Compound & Space group & System & Theory & Remark & Log10 of the equilibrium pairing constant (the pairs' concentration over the product of the lone atoms', all per host atom, in dilute solution at 100 °C) & Log10 of the equilibrium pairing constant (the pairs' concentration over the product of the lone atoms', all per host atom, in dilute solution at 400 °C) \\
\hline
Cu & Fm-3m & substitutional-interstitial V-O pair (V on the Cu site), 108-atom host supercell & PBEsol on rescaled r2SCAN geometries & not checked against measurements; only an order of magnitude, with no vibrational entropy & 16.5 & 9.5 \\
Mo & Im-3m & Ru-H pair (Ru on Mo's site and interstitial H), 108-site supercell & PBEsol on rescaled r2SCAN geometries & not checked against measurements; only an order of magnitude, with no vibrational entropy & 2.3 & 1.6 \\
Ru & P6$_{3}$/mmc & Ta_Ru-O_i pair, 96-atom host supercell & DFT-r2SCAN & not checked against measurements; only an order of magnitude, with no vibrational entropy & 8.6 & 5.0 \\